Crystal; Space group; Method; Theoretical direct band gap [eV]
trigonal InAlSb2; P3m1; HSE06@PBE; 1.123